First-principles data

O-vacancy defect near the interface of an amorphous La2O3 film on amorphous SiO2, 6.0 Å deep in the a-SiO2 layer measured from interface 1, bonded to 2 Si by TASK (remark: one site in one model; shallow levels aren't counted) => thermodynamically stable charge state for all Fermi levels in the gap of amorphous La2O3 0.00 e